transition-state theory on HSE06-D3(BJ)//r2SCAN+rVV10 run on a-SiO2 slab with 4.1 surface OH per nm², (1-ethyl-1,4-cyclohexadiene)(ethylbenzene)ruthenium adsorbed on a full inhibitor layer of trimethoxy(propyl)silane (bound by Si(nPr)(OMe)3 + H* → SiC5H13O2* + CH4O; 2.8 per nm²), 1.45 nm² cell, gas at 10 Pa (remark: not checked against measurements; crowded by its periodic images; one patch of a glass that a learned potential made; the slab has a lower form; with estimated vibrations) finished: common logarithm of the fraction of sites occupied by the intact molecule at equilibrium at 250 °C, disregarding reactions = -9.6